Calculated properties

## sapphire (Al2O3), (F_O–F_O) defect complex, charge -1, spin 1/2, about C1 symmetry, nucleus: F with 2 Al at 1.89 to 1.93 Å and 1 F at 2.06 Å, part of the defect, 1.89 Å from the atom with the most spin
DFT-HSE06 results
remark: this charge is never the stable one; in a test radical the isotropic part was over 25% off the all-electron value
principal ¹⁹F hyperfine value (smallest in size): 12.9 MHz
principal ¹⁹F hyperfine value (middle in size): 36.8 MHz
principal ¹⁹F hyperfine value (largest in size): 167 MHz
core-polarization part of the isotropic ¹⁹F hyperfine coupling: -34.3 MHz